Simulation summary

Task: estimate the PBEsol result for LaAuSi (Pmma) (remark: without LO-TO splitting).
Answer: highest-frequency Γ mode without LO–TO splitting 356 cm-1

Task: estimate the HSE06 result for BaTa2O6 (P4/mmm) (remark: without LO-TO splitting).
Answer: highest-frequency Γ mode without LO–TO splitting 897 cm-1

Q: What does MACE-MPA-0 (machine-learned potential) give for MoFe3Si2 (P4/mmm) (+1.6% uniaxial strain along [001], other dimensions held) (remark: without LO-TO splitting)?
A: The highest-frequency Γ mode without LO–TO splitting is 293 cm-1.

Q: What does r²SCAN give for NaLuPo2 (R-3m) (+1.6% uniaxial strain along [11-20]) (remark: without LO-TO splitting)?
A: The highest-frequency Γ mode without LO–TO splitting is 147 cm-1.

Task: estimate the PBEsol result for BaGe2 (P-3m1) (remark: without LO-TO splitting).
Answer: highest-frequency Γ mode without LO–TO splitting 213 cm-1

Task: estimate the PBEsol result for B2 RuSi (-3.6% uniaxial strain along [111]) (remark: without LO-TO splitting).
Answer: highest-frequency Γ mode without LO–TO splitting 334 cm-1

Task: estimate the SevenNet-0+D3(BJ) (machine-learned potential) result for BeS (P-3m1) (-3% biaxial strain in the (0001) plane) (remark: without LO-TO splitting).
Answer: highest-frequency Γ mode without LO–TO splitting 598 cm-1

Task: estimate the PET-OMat-S (machine-learned potential) result for AlBP2 (P3m1) (on the lattice of GaBP2) (remark: without LO-TO splitting).
Answer: highest-frequency Γ mode without LO–TO splitting 725 cm-1

Task: estimate the SevenNet-l3i5 (machine-learned potential) result for Cu3P (Pm-3m) (remark: without LO-TO splitting).
Answer: highest-frequency Γ mode without LO–TO splitting 507 cm-1

Q: What does PET-OMat-S (machine-learned potential) give for Hf2ZnC (P63/mmc) (remark: without LO-TO splitting)?
A: The highest-frequency Γ mode without LO–TO splitting is 591 cm-1.

Task: estimate the PBEsol result for InSb2Te (P-1) (-1.5% biaxial strain in the (010) plane) (remark: without LO-TO splitting).
Answer: highest-frequency Γ mode without LO–TO splitting 153 cm-1

Q: What does PBEsol+D3(BJ) give for MgCuP (F-43m) (remark: without LO-TO splitting)?
A: The highest-frequency Γ mode without LO–TO splitting is 360 cm-1.

Task: estimate the PET-OMat-S (machine-learned potential) result for Pd5AuAg2 (P2/m) (remark: without LO-TO splitting).
Answer: highest-frequency Γ mode without LO–TO splitting 196 cm-1

Task: estimate the HSE06 result for CsKIn2O2 (Cm) (remark: without LO-TO splitting).
Answer: highest-frequency Γ mode without LO–TO splitting 397 cm-1

Q: What does HISS give for SbSO (I4/mmm) (remark: without LO-TO splitting)?
A: The highest-frequency Γ mode without LO–TO splitting is 567 cm-1.

Task: estimate the SevenNet-l3i5 (machine-learned potential) result for SrAu2O2 (I41/amd) (remark: without LO-TO splitting).
Answer: highest-frequency Γ mode without LO–TO splitting 522 cm-1

Q: What does PBEsol give for TaTiW2 (Fm-3m) (remark: without LO-TO splitting)?
A: The highest-frequency Γ mode without LO–TO splitting is 268 cm-1.

Q: What does CHGNet 0.3.0 (machine-learned potential) give for Cs2MoOI5 (I4mm) (remark: not the ground state; without LO-TO splitting)?
A: The highest-frequency Γ mode without LO–TO splitting is 921 cm-1.

Task: estimate the PBEsol result for CuZn2GaTe4 (I-42m) (+1.6% biaxial strain in the (100) plane) (remark: without LO-TO splitting).
Answer: highest-frequency Γ mode without LO–TO splitting 197 cm-1

Task: estimate the PBEsol result for NaGaIn2Br6 (R-3) (on the lattice of NaGaIn2Cl6) (remark: without LO-TO splitting).
Answer: highest-frequency Γ mode without LO–TO splitting 253 cm-1

Task: estimate the PBEsol result for β-Bi2O3 (remark: without LO-TO splitting).
Answer: highest-frequency Γ mode without LO–TO splitting 604 cm-1

Task: estimate the r²SCAN result for In3Al4As7 (R3m) (remark: without LO-TO splitting).
Answer: highest-frequency Γ mode without LO–TO splitting 380 cm-1

Q: What does r²SCAN give for Rb2AuCuSe2 (C2/m) (-2% uniaxial strain along [001]) (remark: without LO-TO splitting)?
A: The highest-frequency Γ mode without LO–TO splitting is 312 cm-1.

Q: What does PBEsol give for NiNb (P21/m) (remark: without LO-TO splitting)?
A: The highest-frequency Γ mode without LO–TO splitting is 253 cm-1.

Q: What does r²SCAN give for Hf2CrIn (P4/mmm) (+0.8% uniaxial strain along [100]) (remark: without LO-TO splitting)?
A: The highest-frequency Γ mode without LO–TO splitting is 217 cm-1.

Task: estimate the PBEsol result for CuAl2SeTe3 (P1) (remark: without LO-TO splitting).
Answer: highest-frequency Γ mode without LO–TO splitting 341 cm-1

Task: estimate the PET-OMat-S (machine-learned potential) result for TaNi6Cd (P4/mmm) (remark: without LO-TO splitting).
Answer: highest-frequency Γ mode without LO–TO splitting 249 cm-1

Task: estimate the PET-OMAD-S (machine-learned potential) result for LaScGa2 (Fm-3m) (remark: without LO-TO splitting).
Answer: highest-frequency Γ mode without LO–TO splitting 161 cm-1

Q: What does r²SCAN give for Sc6Lu2InS3 (C2/m) (remark: without LO-TO splitting)?
A: The highest-frequency Γ mode without LO–TO splitting is 363 cm-1.

Q: What does r²SCAN give for Ba2LaNbO6 (R-3) (-0.8% biaxial strain in the (0001) plane) (remark: without LO-TO splitting)?
A: The highest-frequency Γ mode without LO–TO splitting is 775 cm-1.

Q: What does PBEsol give for Mo5RhAl2 (P-4m2) (remark: without LO-TO splitting)?
A: The highest-frequency Γ mode without LO–TO splitting is 363 cm-1.

Q: What does HSE06 give for A15 V3Au (-1.2% biaxial strain in the (001) plane) (remark: without LO-TO splitting)?
A: The highest-frequency Γ mode without LO–TO splitting is 289 cm-1.